Compound, Symmetry, Functional, Result
yttrium titanium tantalum oxide (YTiTaO₆), P2₁/c, r2SCAN meta-GGA, mean Bader charge (Y) 2.30 e; mean Bader charge (Ti) 2.33 e; mean Bader charge (Ta) 3.01 e; mean Bader charge (O) -1.27 e
nickel palladium plutonium oxide (NiPdPuO₆), P3̄1c, r2SCAN+U, mean Bader charge (Ni) 1.44 e; mean Bader charge (Pd) 1.47 e; mean Bader charge (Pu) 2.65 e; mean Bader charge (O) -0.93 e
K₅AtCl₄, R3̄m, r2SCAN+rVV10, mean Bader charge (K) 0.84 e; mean Bader charge (At) -0.79 e; mean Bader charge (Cl) -0.85 e
C7H9N3S, P21/c, r2SCAN+rVV10, mean Bader charge (C) 0.15 e; mean Bader charge (H) 0.23 e; mean Bader charge (N) -0.99 e; mean Bader charge (S) -0.12 e
MgZr₂Ir₂ intermetallic, Immm, r2SCAN meta-GGA, mean Bader charge (Mg) 1.54 e; mean Bader charge (Zr) 1.58 e; mean Bader charge (Ir) -2.35 e
francium copper plutonium telluride (FrCuPuTe₃), Cmcm, r2SCAN+rVV10, mean Bader charge (Fr) 0.78 e; mean Bader charge (Cu) 0.19 e; mean Bader charge (Pu) 1.60 e; mean Bader charge (Te) -0.86 e
Rb2CuI2Cl2, Cmce, r2SCAN+U+rVV10, mean Bader charge (Rb) 0.84 e; mean Bader charge (Cu) 0.81 e; mean Bader charge (I) -0.57 e; mean Bader charge (Cl) -0.68 e
cesium palladium carbide (Cs₂PdC₂), P3̄m1, r2SCAN meta-GGA, mean Bader charge (Cs) 0.76 e; mean Bader charge (Pd) -0.26 e; mean Bader charge (C) -0.64 e
bismuth nickel hafnium oxide (Bi₂NiHfO₆), P2₁/c, r2SCAN+U, mean Bader charge (Bi) 1.94 e; mean Bader charge (Ni) 1.35 e; mean Bader charge (Hf) 2.66 e; mean Bader charge (O) -1.31 e
HfZrNiIr intermetallic, F4̄3m, r2SCAN meta-GGA, mean Bader charge (Hf) 1.60 e; mean Bader charge (Zr) 1.60 e; mean Bader charge (Ni) -0.91 e; mean Bader charge (Ir) -2.28 e
La3Si, Cmcm, r2SCAN meta-GGA, mean Bader charge (La) 0.64 e; mean Bader charge (Si) -1.93 e
cesium silver manganese bromide (Cs₃Ag₂MnBr₉), P3̄m1, r2SCAN+U+rVV10, mean Bader charge (Cs) 0.85 e; mean Bader charge (Ag) 0.65 e; mean Bader charge (Mn) 1.38 e; mean Bader charge (Br) -0.58 e
Ti₃V₃Sn₂ intermetallic, R32, r2SCAN meta-GGA, mean Bader charge (Ti) 0.85 e; mean Bader charge (V) 0.16 e; mean Bader charge (Sn) -1.51 e
Zr8C4O3, C2/m, r2SCAN meta-GGA, mean Bader charge (Zr) 1.68 e; mean Bader charge (C) -2.23 e; mean Bader charge (O) -1.52 e
silver indium fluoride (Ag₄InF₈), R3̄m, r2SCAN meta-GGA, mean Bader charge (Ag) 0.90 e; mean Bader charge (In) 2.17 e; mean Bader charge (F) -0.72 e
CaMg₂Zn₉ intermetallic, R3̄m, r2SCAN meta-GGA, mean Bader charge (Ca) 1.34 e; mean Bader charge (Mg) 1.55 e; mean Bader charge (Zn) -0.49 e
Hf₃Ni intermetallic, Pm3̄n, r2SCAN meta-GGA, mean Bader charge (Hf) 0.57 e; mean Bader charge (Ni) -1.70 e
Fr₂SnSeS₂, C2/m, r2SCAN+rVV10, mean Bader charge (Fr) 0.82 e; mean Bader charge (Sn) 1.46 e; mean Bader charge (Se) -0.98 e; mean Bader charge (S) -1.06 e
YRh₂PdGa₄ intermetallic, R3̄m, r2SCAN meta-GGA, mean Bader charge (Y) 1.67 e; mean Bader charge (Rh) -0.90 e; mean Bader charge (Pd) -0.52 e; mean Bader charge (Ga) 0.17 e
NbNi₁₂Zn₃ intermetallic, P4/mmm, r2SCAN meta-GGA, mean Bader charge (Nb) 1.28 e; mean Bader charge (Ni) -0.19 e; mean Bader charge (Zn) 0.31 e
PrCd2, P6/mmm, r2SCAN meta-GGA, mean Bader charge (Pr) 1.26 e; mean Bader charge (Cd) -0.63 e
TaVMn₂ intermetallic, P4/mmm, r2SCAN meta-GGA, mean Bader charge (Ta) 0.69 e; mean Bader charge (V) 0.83 e; mean Bader charge (Mn) -0.76 e
K3Nb3Si2O13, P-62c, r2SCAN meta-GGA, mean Bader charge (K) 0.87 e; mean Bader charge (Nb) 2.95 e; mean Bader charge (Si) 3.33 e; mean Bader charge (O) -1.39 e
iron titanium oxide (Fe₂TiO₅), Cmc2₁, r2SCAN+U, mean Bader charge (Fe) 1.93 e; mean Bader charge (Ti) 2.39 e; mean Bader charge (O) -1.25 e
TiCu4Sn, F-43m, r2SCAN meta-GGA, mean Bader charge (Ti) 1.25 e; mean Bader charge (Cu) -0.28 e; mean Bader charge (Sn) -0.12 e
scandium nickel rhodium boride (Sc₂NiRh₅B₂), P4/mbm, r2SCAN meta-GGA, mean Bader charge (Sc) 1.64 e; mean Bader charge (Ni) 0.09 e; mean Bader charge (Rh) -0.63 e; mean Bader charge (B) -0.12 e
lead mercury fluoride (PbHgF₆), R3̄, r2SCAN meta-GGA, mean Bader charge (Pb) 2.51 e; mean Bader charge (Hg) 1.43 e; mean Bader charge (F) -0.66 e
LaZr₂ intermetallic, Cmcm, r2SCAN meta-GGA, mean Bader charge (La) 0.40 e; mean Bader charge (Zr) -0.20 e
CrFePd₁₄ intermetallic, P4/mmm, r2SCAN meta-GGA, mean Bader charge (Cr) 1.06 e; mean Bader charge (Fe) 0.88 e; mean Bader charge (Pd) -0.14 e
MoPt₂Ag intermetallic, P4/mmm, r2SCAN meta-GGA, mean Bader charge (Mo) 1.01 e; mean Bader charge (Pt) -0.58 e; mean Bader charge (Ag) 0.15 e
lithium plutonium oxide (LiPuO₃), Pnma, r2SCAN+U, mean Bader charge (Li) 0.91 e; mean Bader charge (Pu) 2.64 e; mean Bader charge (O) -1.18 e
thallium copper magnesium chloride (Tl₂CuMgCl₅), Cmc2₁, r2SCAN+rVV10, mean Bader charge (Tl) 0.75 e; mean Bader charge (Cu) 0.63 e; mean Bader charge (Mg) 1.74 e; mean Bader charge (Cl) -0.77 e